Simulation summary

r2SCAN run on BaIr3Zn2 [P6/mmm] finished: plasma energy ħω_p = 3.61 eV, v_F,rms = 3.12 ×10⁵ m/s, resistivity–mean free path product (ρλ) = 14.5 ×10⁻¹⁶ Ω m², minimum plasma frequency = 3.52 eV, plasma frequency along the direction where it is highest = 3.79 eV, figure of merit ρλ along the optimal transport axis = 14.2 ×10⁻¹⁶ Ω m²
r2SCAN run on Sc3CoGa [Fmmm] finished: electric field gradient (EFG) V_zz at cobalt nuclei = 0.79 ×10²¹ V/m², EFG asymmetry (Co) = 0.57, Co quadrupolar coupling constant C_Q (absolute value) = 8.04 MHz, highest nuclear quadrupole resonance frequency of cobalt = 1.66 MHz, electric field gradient (EFG) V_zz at gallium nuclei = -2.75 ×10²¹ V/m², EFG asymmetry (Ga) = 0.31
r2SCAN run on KCO2N6 [P-1] finished: formation energy per atom = 0.0 eV per atom
r²SCAN+U run on Ti3Sn2V(PO4)6 [R3] finished: average Bader charge of Ti = 2.41 e, average Bader charge of Sn = 1.55 e, average Bader charge of V = 2.04 e, average Bader charge of P = 3.90 e, average Bader charge of O = -1.49 e
r2SCAN run on SrBr2·H2O [Pnma] finished: G-modulus = 13.6 GPa, elastic modulus (E) = 35.4 GPa, transverse contraction ratio = 0.30, mass density = 3.87 g/cm^3, bulk modulus (K) = 28.8 GPa, Ranganathan–Ostoja-Starzewski anisotropy index = 0.13
r²SCAN+rVV10 run on BaSI [C2/m] finished: electric field gradient (EFG) V_zz at barium nuclei = 8.94 ×10²¹ V/m², EFG asymmetry (Ba) = 0.31, Ba quadrupolar coupling constant C_Q (absolute value) = 51.0 MHz, highest nuclear quadrupole resonance frequency of barium = 25.9 MHz, electric field gradient (EFG) V_zz at sulfur nuclei = 28.1 ×10²¹ V/m², EFG asymmetry (S) = 0.11
r2SCAN run on MgTa2Co3Sb3 [Cc] finished: electron m* at 4° relative to [101] = 1.1 mₑ, effective electron mass in the b direction = 1.2 mₑ, electron m* at 4° relative to [10−1] = 3.9 mₑ
r2SCAN run on AgInGa4 [C2/m] finished: reflectivity at 450 nm = 83 %, reflectivity at 550 nm = 83 %, reflectivity at 633 nm = 82 %, reflectivity at 650 nm = 82 %
r2SCAN run on Sc6Zn2Al [Immm] finished: volume per atom = 21 Å³ per atom
r2SCAN run on ordered CaIrGe0.5Si0.5 [P4mm] finished: formation energy per atom = -0.8 eV per atom
r²SCAN+rVV10 run on C12H8Br2N4Ni [Pnnm] finished: average Bader charge of Ni = 1.07 e, average Bader charge of C = 0.36 e, average Bader charge of N = -1.28 e, average Bader charge of H = 0.11 e, average Bader charge of Br = -0.58 e
r2SCAN run on BaZn2F6 [C2/m] finished: G-modulus = 20.1 GPa, elastic modulus (E) = 53.9 GPa, transverse contraction ratio = 0.34, mass density = 4.43 g/cm^3, bulk modulus (K) = 53.5 GPa, Ranganathan–Ostoja-Starzewski anisotropy index = 1.7
r2SCAN run on Sr2InRuO6 [C2/m] finished: elastic tensor component C11 = 267 GPa, elastic tensor component C12 = 91.5 GPa, elastic tensor component C13 = 125 GPa, elastic tensor component C22 = 258 GPa, elastic tensor component C23 = 115 GPa, elastic tensor component C33 = 259 GPa
r2SCAN run on YNiRu2Ga4 [R-3m] finished: average Bader charge of Y = 1.68 e, average Bader charge of Ni = -0.19 e, average Bader charge of Ru = -0.92 e, average Bader charge of Ga = 0.09 e
r2SCAN run on Cr4AlB6 [Cmmm] finished: average Bader charge of Cr = 0.77 e, average Bader charge of Al = 1.63 e, average Bader charge of B = -0.78 e
r2SCAN run on nitratine (NaNO3) [R-3c] finished: electron DOS mass m_de = 3.0 mₑ, effective density of states for electrons at room temperature = 1.3e+20 per cm³, energy separation between the two lowest conduction bands = 0.28 eV, hole effective mass = 8.6 mₑ, hole DOS mass m_dh = 31 mₑ, effective valence band density of states (300 K) = 4.4e+21 per cm³
r2SCAN run on Ni2PtSi2 [P4/mbm] finished: Bader volume averaged over Ni sites = 10.9 Å³, Bader volume averaged over Pt sites = 18.0 Å³, Bader volume averaged over Si sites = 10.3 Å³
r2SCAN run on KLaP2S6 [P2_1/c] finished: elastic tensor component C44 = 20.8 GPa, elastic tensor component C55 = 11.2 GPa, elastic tensor component C66 = 11.2 GPa, elastic tensor component C15 = -1.1 GPa, elastic tensor component C25 = -3.9 GPa, elastic tensor component C35 = -4.9 GPa
r²SCAN+rVV10 run on Hg3PuSe2Cl6 [C2/m] finished: formation energy per atom = -1.2 eV per atom
r2SCAN run on La2Sc2As2O [I4/mmm] finished: formation energy per atom = -1.9 eV per atom
r2SCAN run on ZrCrB4 [Cmmm] finished: plasma energy ħω_p = 3.04 eV, v_F,rms = 3.85 ×10⁵ m/s, resistivity–mean free path product (ρλ) = 22.0 ×10⁻¹⁶ Ω m², minimum plasma frequency = 2.54 eV, plasma frequency along the direction where it is highest = 3.37 eV, figure of merit ρλ along the optimal transport axis = 19.4 ×10⁻¹⁶ Ω m²
r2SCAN run on Rb2GeSi3O9 [P6_3/m] finished: Ge quadrupolar coupling constant C_Q (absolute value) = 7.02 MHz, highest nuclear quadrupole resonance frequency of germanium = 1.17 MHz, electric field gradient (EFG) V_zz at silicon nuclei = 3.55 ×10²¹ V/m², EFG asymmetry (Si) = 0.75
r²SCAN+rVV10 shifted to the HSE06 gap run on KYCl4 [P2/c] finished: index of refraction at 589 nm for light polarized 19° from the c-axis = 1.67, b-axis refractive index at 589 nm = 1.70, refractive index at 589 nm in a direction 28° from the a axis = 1.72
HSE06 run on Tl2(SeO3)3 [P2_1/c] finished: computed E_gap = 3.7 eV
r2SCAN run on La2AgSi2 [P4/mbm] finished: reflectivity at 450 nm = 50 %, reflectivity at 550 nm = 47 %, reflectivity at 633 nm = 47 %, reflectivity at 650 nm = 46 %
r²SCAN+rVV10 run on NaAt·2H2O [P-1] finished: formation energy relative to the convex hull = 0.0 meV atom⁻¹, mass density = 3.58 g/cm^3, energy of formation including the spin-orbit interaction = -1.096 eV per atom
r2SCAN run on Y2Zn2Ge3 [Cmcm] finished: unscreened plasma energy of the conduction electrons = 2.32 eV, smallest principal value of unscreened ħω_p = 2.05 eV, lowest-energy plasmon = 15.31 eV, solar absorptance of an opaque sample = 44 %, VLT (10 nm film) = 22 %, bandwidth of hyperbolic dispersion = 0.00 eV
r2SCAN run on BaAu2Al [P63/mmc] finished: Ba 5d PDOS at E_F (states/eV/Ba atom) = 0.47, Au 5d PDOS at E_F (states/eV/Au atom) = 0.074, Al 3p PDOS at E_F (states/eV/Al atom) = 0.60
r2SCAN run on La5Cu2Ge [I4/mcm] finished: Bader volume averaged over La sites = 27.2 Å³, Bader volume averaged over Cu sites = 25.3 Å³, Bader volume averaged over Ge sites = 34.8 Å³
r2SCAN run on LaCuSiN [P4/nmm] finished: electric field gradient (EFG) V_zz at lanthanum nuclei = -6.65 ×10²¹ V/m², EFG asymmetry (La) = 0.00, La quadrupolar coupling constant C_Q (absolute value) = 33.1 MHz, highest nuclear quadrupole resonance frequency of lanthanum = 7.09 MHz, electric field gradient (EFG) V_zz at copper nuclei = -2.50 ×10²¹ V/m², EFG asymmetry (Cu) = 0.00
r2SCAN run on Ag7VF12 [R-3] finished: valence-band hole effective mass within the ab plane = 2.5 mₑ, m_h* (∥ c) = 6.6 mₑ
r2SCAN run on Hf2Ni9Ge [P4/mmm] finished: bulk modulus B_0 = 203 GPa